Calculated properties

## Ga DB (N_3 back-bonds) with added S, Si₃N₄ on polar GaN, near-interface, 0.6 Å inside GaN from interface 1, Si₃N₄/GaN on the (0001) Ga face
TASK results
remark: one site in one model; shallow levels aren't counted; a lower structure may be missing; the passivant also bonds to other atoms; its rebonding leaves an atom further out short of a bond
stable charge with the Fermi level at the VBM of GaN: 2 e
stable charge with the Fermi level at the CBM of GaN: -1 e

## interstitial H at the interfaces of SiO₂ on both polar surfaces of GaN, 1.6 Å into the amorphous SiO2 from interface 1, the Ga face, (0001), of GaN against SiO2, bonded to 1 O at charge +1, bonded to 1 Ga at charge -1
r2SCAN meta-GGA results
remark: one site in one model; shallow levels aren't counted
stable charge with the Fermi level at the VBM of GaN: 1 e
stable charge with the Fermi level at the CBM of GaN: -1 e